Within rev-vdW-DF2, the reaction CuCl* → Cu* + Cl* on Al-terminated θ-CuAl2(001) precovered with 4.1 CH3 per nm² (1.46 nm² cell) (remark: this method missed its lab check on clean surfaces' barriers; the surface itself rearranges; no saddle, as the path falls straight to the products) is found to have a highest energy on the proposed pathway, relative to the vapor-phase reactant of -3.22 eV.
Within PBEsol, Rh_5 supported on α-cristobalite SiO₂(101) with Si-CH₃ groups at a coverage of 4.9 nm⁻² (most stable structure located, not reacted with the substrate) (remark: the same calculation in r2SCAN+rVV10 missed its lab check; rests on an intact structure that is metastable against reacting with the surface) is found to have an E/atom above the bulk metal of 2.92 eV, a binding energy per atom relative to free atoms (positive = bound) of 3.75 eV and a reaction energy for dissociation into adsorbed fragments of 3 and 2 atoms of 4.07 eV.
Within HSE06, F interstitial in low-density amorphous InGaZnO₄ (5.53 g/cm³) (fluoride site in the -1 state, F bound to 3 Zn (1.96, 2.09, 2.18 Å), EF at the CB edge, vs. ½F₂) (remark: a learned potential made the glass; not checked against measurements; one site in one model; includes a lasting rearrangement of the glass) is found to have an energy of formation for charge state -1 of -3.64 eV.
Within B2GP-PLYP-D3(BJ)//ωB97X-D3(BJ), the gas-phase dissociative ionization e⁻ + IrMe(CO) → IrMe + CO⁺ + 2 e⁻ (remark: not checked against measurements; includes a large, rough spin-orbit shift) is found to have a thermochemical reaction threshold ΔE(0 K) of 16.52 eV.
Within r2SCAN on r2SCAN+rVV10 geometries, a C atom (bonded to 3 H and Al; one of 2 alike) of intact adsorbed AlMe2(OiPr) on bare, unpassivated (100) TiN (surface concentration Γ = 0.86 nm⁻²) is found to have a Bader charge on C in the ground state of -0.76 e.
In replacing Al in AlSb (uncharged) was studied in HSE06 (partly with r2SCAN force constants) + T-matrix (remark: not checked against measurements), where its resonance frequency for phonon scattering equals 1.5 THz.
Within LDA, TiO₂ in the rutile structure with Zr occupying 6 of the Ti sites in 8 formula units (1 SQS, zero stress, SG Cm, ideal rutile axes a ≤ b, single domain, 0 K, const. strain) (remark: the same calculation in r2SCAN+rVV10 missed its lab check; the cell is polar, so this may be a frozen ferroelectric's response; undoped rutile TiO2 comes out much too soft) is found to have an avg. static dielectric constant κ of 46.4, an εs along a of 48.0, a static permittivity εb of 48.0 and a static dielectric tensor component εcc of 43.0.
a freestanding (112)-oriented tetragonal ZrO₂ (P42/nmc) thin film with a thickness of 8 cation layers (Miller indices refer to a 3.6 × 3.6 × 5.2 Å cell, 1×2 supercell, clean surfaces) was studied in LDA on r2SCAN+rVV10 geometries (remark: not checked against measurements), where its ΔE_bulk of the parent phase relative to the m-phase (P21/c) equals 54.7 meV per cation.